DFT results

Gd2NiIn10 (I4/mmm)
functional: PBE+U
volume: 26.9 Å³ per atom

Fe3NiB2 (Fmm2)
functional: PET-OMat-S (machine-learned potential)
volume: 9.0 Å³ per atom

Ti3CrCN3 (Cm), -1% [001] uniaxial strain
functional: r²SCAN
volume: 9.4 Å³ per atom

BaMoS4 (I4_1/a), -3% [001] uniaxial strain
functional: GGA-PBEsol
volume: 27.1 Å³ per atom

AlB3N4 (Imm2), at 1.5 GPa
functional: GFN1-xTB (tight binding)
remark: doubtful: it relaxed to a cell whose proportions differ from the given one's by over 8%
volume: 10.6 Å³ per atom

TiVO4 (I-4m2), -2% isotropic strain within the (110) plane
functional: GGA-PBEsol
volume: 10.7 Å³ per atom

Sn2SiGe3 (Cm), +1.5% [010] uniaxial strain
functional: GGA-PBEsol
volume: 26.1 Å³ per atom

MnCoNi6 (P4/mmm), +1.6% biaxial strain in the (001) plane
functional: MEAM (force field)
volume: 11.3 Å³ per atom

Ba2SrTi3O9 (P4mm), +1.2% isotropic strain within the (001) plane
functional: rigid-ion Morse (force field)
remark: doubtful
volume: 12.7 Å³ per atom

CdZn2O3 (Cm)
functional: GGA-PBEsol
volume: 13.2 Å³ per atom

CrTiPSb (P3m1), under 2 GPa
functional: SevenNet-l3i5 (machine-learned potential)
volume: 16.6 Å³ per atom

B2 LiAu
functional: SCAN
volume: 14.6 Å³ per atom

Cd5ZnS5Se (P2), +3% [001] uniaxial strain
functional: SevenNet-l3i5 (machine-learned potential)
volume: 25.8 Å³ per atom

CsK2CrF6 (Fm-3m)
functional: PBE+U
volume: 20.9 Å³ per atom

PbSi5C6 (P3m1)
functional: SevenNet-l3i5+D3(BJ) (machine-learned potential)
volume: 11.4 Å³ per atom

Hf2Ti2CN3 (Cm), +0.8% isotropic strain within the (001) plane
functional: GGA-PBE
volume: 11.0 Å³ per atom